Calculated properties

Task: estimate the DFT (PBEsol) result for fluorine diffusion along the Σ=13 (510)[001] symmetric tilt boundary of body-centred cubic W (remark: the same calculation in r2SCAN missed its lab check).
Answer: energy of the substitutional F above the most stable state of F there 0.22 eV and energy of the interstitial F above the most stable state of F there 0.00 eV